Computed values

With OFR2, we obtain for Al4NiPdY2 in Amm2 an electronic density of states near the Fermi level (within about 0.2 eV) of 0.426 states/eV per atom. With PBEsol+DMFT, we obtain for RuAsSe in P21/c a calculated band gap of 0.5 eV.